According to DFT (PBEsol), orthorhombic InHfF₅ in Imm2 has a formation energy of -3.11 eV/atom.
According to DFT (r2SCAN), rhombohedral BaPdAgGa in R3m has a formation energy of -0.49 eV/atom.
At the DFT (LDA) level, rhombohedral YInSe₂ in R-3m (remark: doubtful: it includes the strain energy of another functional's geometry) shows a formation energy of -1.30 eV/atom.
According to DFT (LDA), tetragonal VGeAs in I4mm has a formation energy of -0.27 eV/atom.
According to vdW-DF-cx, La2LiCuZn4 in Amm2 (remark: doubtful: it includes the strain energy of another functional's geometry) has a formation energy of -0.21 eV/atom.
At the DFT (LDA) level, BSe in P63/mmc (remark: doubtful: it includes the strain energy of another functional's geometry) shows a formation energy of 0.99 eV/atom.
According to hybrid DFT (HSE06), rhombohedral WTi₅ in R32 has a formation energy of 0.13 eV/atom.
At the DFT (PBEsol) level, phi-AgIn₂ in I4/mcm shows a formation energy of -0.05 eV/atom.